Simulation summary

| Compound | Symmetry | Method | Reflectance at 589 nm [%] | 589 nm refractive index | Imaginary refractive index (589 nm) | 193 nm refractive index | Imaginary refractive index (193 nm) |
|---|---|---|---|---|---|---|---|
| Ga2SnBi2 | I4/mmm, no. 139 | r2SCAN | 83.43 | 2.014 | 6.288 | 0.369 | 2.077 |
| CrAs2 | P63/mmc, no. 194 | TASK | 46.29 | 4.511 | 1.795 | 1.350 | 2.787 |